Calculated properties

According to AM05, the (100) surface of stishovite (SiO2) (P42/mnm) (18.9 Å film) has an IP of 8.40 eV. When SiO2 (amorphous) is measured, the ionisation energy is 9.4 eV.
At the PBE level, the tetragonal ordered Cd₀.₂Zn₀.₈Te (100) surface (#119) (8.9 Å thick) shows an IP of 5.20 eV.
According to HSE06, the orthorhombic MgSiN₂ (010) surface (#33) (9.7 Å thick) has an IP of 6.36 eV.
According to r2SCAN+D3(BJ)-ATM, the hexagonal NaBaP (10-10) surface (#189) (13.6 Å thick) has an IP of 2.39 eV.
At the PBE+D3(BJ) level, the (10-10) surface of wurtzite GaP (P63mc) (16.8 Å film) shows an IP of 5.21 eV. As measured, GaP (F-43m) has an ionisation energy of 5.86 eV.
According to PBE, the trigonal LiNbO₃ (11-20) surface (5.2 Å thick) has an IP of 6.33 eV.
At the HSE06@PBE level, a sheet of B2CSe (R3m) (2 layers) (remark: doubtful) shows an IP of 4.23 eV.
According to HSE06@PBE, the (110) surface of AlSb (F-43m) (4.4 Å film) has an IP of 5.47 eV. In the lab, it shows an ionisation energy of 5.22 eV (single crystal, (110) face, 2e+17 carriers per cm³, 300 K, p-type, photoemission threshold).
According to PBE+D4, the rock-salt AlN (110) surface (17.2 Å thick) has an IP of 4.53 eV. Measurements on AlN (P63mc) find an ionisation energy of 9.5 eV (air-exposed epitaxial film, unchanged after sputter and anneal, synchrotron ARUPS).
According to PBE, the trigonal ordered Ga₀.₅Al₀.₅N (11-20) surface (#156) (7.9 Å thick) has an IP of 5.70 eV.
At the r2SCAN level, the wurtzite MgSe (11-20) surface (6.3 Å thick) shows an IP of 6.40 eV.
At the HSE03 level, the (10-10) surface of wurtzite HgTe (P63mc) (4.0 Å film) shows an IP of 5.31 eV. In experiments on HgTe (F-43m), the ionisation energy is 5.5 eV (photoelectric threshold).
According to PBE0@PBE, a sheet of Sn2BiSb3Te8 (Pm) (1 layer) has an IP of 5.24 eV.
At the PBE+D3(BJ) level, the (010) surface of Li3Ga2AlO6 (C2/m) (4.3 Å film) shows an IP of 5.23 eV.
According to LDA, the (110) surface of HfSiO4 (I41/amd) (9.2 Å film) has an IP of 8.18 eV.
At the PBE level, a (001) film of SrTe (roughly 13 Å in thickness, outermost Sr sites occupied by Ca) shows an IP of 4.93 eV.
At the PBEsol level, the chalcopyrite CuGaSe₂ (110) surface (3.9 Å thick) shows an IP of 5.61 eV.
According to PBEsol, the (001) surface of rock-salt ZnO (Fm-3m) (8.5 Å film) has an IP of 5.19 eV. When ZnO (P63mc) is measured, the ionisation energy is 7.82 eV (photoemission threshold).
At the PBEsol level, the monoclinic ordered GaAs₀.₅P₀.₅ (010) surface (#8) (11.7 Å thick) shows an IP of 5.19 eV.
According to PBE, the orthorhombic BiSeI (010) surface (#62) (8.4 Å thick) has an IP of 5.74 eV. Measurements on BiSeI (Pnma) find an ionisation energy of 6.3 eV (approximate, BiOI contamination on sample surface).
According to HSE06, the β-Si₃N₄ (0001) surface (7.3 Å thick) has an IP of 6.63 eV.
According to HSE06, Si_C in a sheet of C (substitution level 1/32) (remark: doubtful) has an IP of 4.30 eV.
At the rev-vdW-DF2 level, a sheet of orthorhombic PbSe (#63) (1 ML) shows an IP of 4.65 eV.
At the PBEsol level, the rhombohedral InAlCTe (11-20) surface (#160) (7.1 Å thick) shows an IP of 4.65 eV.
According to WC, the zinc-blende CdS (110) surface (12.4 Å thick) has an IP of 5.94 eV. In the lab, CdS (phase not stated) shows an ionisation energy of 6.7 eV (single crystal, (110) face, 1x1 surface).
At the r2SCAN+D4 level, a sheet of rhombohedral ordered In₀.₅Ga₀.₅Se (#160) (2 layers thick) (remark: doubtful) shows an IP of 5.60 eV.
According to r2SCAN+D3(BJ), the wurtzite CdO (11-20) surface (#186) (7.3 Å thick) has an IP of 6.11 eV.
According to PBE+D3(BJ), a sheet of trigonal SnPt₃S₈ (#164) (2 layers thick) has an IP of 5.81 eV.
At the PBEsol level, the orthorhombic ordered Sn₀.₅Si₀.₅O₂ (010) surface (#65) (6.4 Å thick) shows an IP of 7.57 eV.
According to PBE, the rhombohedral AlGaO₃ (11-20) surface (#161) (7.3 Å thick) has an IP of 7.04 eV.
According to PBE+D3(BJ), a sheet of 1T-SnSSe (3 layers thick) (remark: doubtful) has an IP of 5.65 eV.
At the r2SCAN level, the trigonal ordered Sn₀.₂₅Ge₀.₇₅ (11-20) surface (#156) (8.3-Å-thick slab passivated with hydrogen) shows an IP of 4.78 eV.